Calculated properties

a free-standing (001) film of 3 cation layers cut from polar orthorhombic (Pca21) ZrO2, polar axis c, 1×2 cell, with 1 × (O²⁻ added on the positive face and O²⁻ taken off on the negative face) per 53 Å² cell / PBEsol on r2SCAN+rVV10 geometries (remark: not checked against measurements) / relative energy of the parent bulk polymorph, referenced to bulk monoclinic P21/c 52.3 meV per cation
a free-standing (101) film of 8 cation layers cut from polar orthorhombic (Pca21) Hf0.5Zr0.5O2, polar axis c, Hf and Zr in alternate planes, with 3 × (O replaced by 2 F) on each face per 37 Å² cell / PBEsol on r2SCAN+rVV10 geometries (remark: not checked against measurements) / relative energy of the parent bulk polymorph, referenced to bulk monoclinic P21/c 55.2 meV per cation / ΔE_vac (P+ surface minus P− surface) -0.87 eV
a free-standing (112) film of 16 cation layers cut from tetragonal (P42/nmc) HfO2, indexed on a 3.6 × 3.6 × 5.2 Å cell, bare, held to its symmetry / one-shot HSE06 on r2SCAN+rVV10 orbitals and geometries (remark: not checked against measurements) / relative energy of the parent bulk polymorph, referenced to bulk monoclinic P21/c 155.5 meV per cation